We ran r²SCAN on the (01-12) surface of CaPbMg7Si7F48 (R3) (remark: may be polar) and found that its surface energy is 0.7 J m⁻².
We ran r2SCAN+rVV10 on cubic Sr$_{3}$Te$_{2}$Br$_{2}$ (I2$_{1}$3) and found that its bulk modulus B is 20 GPa.
We ran r2SCAN, harmonic on TbIr3B2 (terbium iridium boride) (P6/mmm, #191) and found that its lowest Γ-point optical phonon frequency (r2SCAN, negative if imaginary) is 58 cm-1, its highest Γ-point phonon frequency without LO-TO splitting (r2SCAN) is 637 cm-1, its softest cell-doubling zone-boundary phonon in r2SCAN (imaginary frequencies given as negative) is 41 cm-1, its phonon ω$_{min}$ (r2SCAN, negative if imaginary, else 0) is 0 cm-1, its highest r2SCAN phonon frequency is 725 cm-1 and its avg. phonon freq. (DFT, r2SCAN) is 235 cm-1.
We ran r²SCAN on tetragonal Mn$_{10}$Si$_{9}$BN$_{20}$ (I-4) and found that its net magnetization is 0.0 Bohr magnetons per atom.
When triclinic (C$_{16}$H$_{17}$ONSe)(C$_{16}$H$_{17}$O$_{2}$N) (P1) is calculated with r2SCAN+D4, the bulk modulus B is 10 GPa.
We ran r²SCAN on a (22-1)-oriented surface of monoclinic La$_{2}$SnO (C2/c) and found that its surface energy is 0.7 J m⁻².
When SrMg2Ga2N4 (P4/m) is calculated with r²SCAN, the net magnetization is 0.0 Bohr magnetons per atom.
We ran HSEsol on trigonal Mg$_{6}$PdTi$_{5}$Br$_{36}$ (P321) and found that its net magnetization is 0.0 Bohr magnetons per atom.
We ran r2SCAN+rVV10 on orthorhombic OsTeS (Pbca) and found that its formation energy from the elements is -0.3 eV atom⁻¹.
We ran r²SCAN on tetragonal Nb$_{3}$Ni$_{11}$TlSb$_{2}$ (P4/mmm) and found that its net magnetization is 0.0 Bohr magnetons per atom.
When orthorhombic NiSe (Cmcm) is calculated with r²SCAN, the net magnetization is 0.0 Bohr magnetons per atom.
We ran r²SCAN on cubic K$_{2}$BiPaO$_{6}$ (Fm-3m) and found that its computed minimum vertical gap between the valence and conduction bands is 2.20 eV.
We ran r2SCAN+rVV10 on rhombohedral Nb$_{12}$Sb$_{7}$Te$_{21}$ (R3m) and found that its net magnetization is 0.0 Bohr magnetons per atom.
When a (114)-oriented surface of tetragonal CaReO$_{4}$ (I4$_{1}$/a) is calculated with r²SCAN, the surface energy is 0.7 J m⁻².
When orthorhombic Ga$_{3}$V$_{5}$O$_{12}$ (I2$_{1}$2$_{1}$2$_{1}$) is calculated with r2SCAN+U, the max. atomic moment is 1.50 μ_B, the magnetisation μ$_{0M}$ is 0.00 T and the energy of the lowest non-ferromagnetic order relative to the ferromagnetic state is -77 meV per magnetic atom.
When orthorhombic Pt$_{2}$TlSi (Pmmn) is calculated with PBEsol, the formation energy from the elements is -0.5 eV atom⁻¹.
When tetragonal CsSrCaLaMg$_{8}$Al$_{8}$N$_{16}$ (I-4) is calculated with HSE06, the computed bandgap is 3.5 eV.
When LiLuY2Al2Hf2O12 (I-42d) is calculated with HSEsol, the computed minimum vertical gap between the valence and conduction bands is 6.49 eV, the crystal density is 6.88 g/cm³ and the energy relative to competing phases is 40 meV/atom.
We ran r²SCAN on monoclinic MnPd$_{3}$Cd$_{2}$ (P2/m) and found that its formation energy from the elements is -0.5 eV atom⁻¹.
When the (100) surface of Mg3WN4 (I-43m) (slab: large) is calculated with the study of adsorption in HSE06+D4 (starting from r2SCAN's structures), the HSE06+D4 adsorption energy of hydrogen is 0.02 eV.
When hexagonal Mo$_{6}$Os$_{7}$Ir$_{2}$N$_{3}$ (P-62m) is calculated with r²SCAN, the net magnetization is 0.0 Bohr magnetons per atom.
We ran r²SCAN on a dilute Cu dopant in hexagonal Ta$_{18}$N$_{17}$ (P-6m2) and found that its Cu solution enthalpy is 1.85 eV, its Cu dissolution enthalpy under solute-saturated conditions is 1.85 eV, its ΔV$_{rel}$(Cu) is -2.3 Å^3 and its excess of the dissolution enthalpy at saturation over its element-referenced value is 0.00 eV.
When triclinic Ba$_{35}$ZnO$_{36}$ (P1) is calculated with r2SCAN0, the formation energy from the elements is -2.7 eV atom⁻¹.
When the (11-20) surface of LiCuMgSe2 (P3m1) is calculated with r²SCAN, the surface energy is 0.5 J m⁻².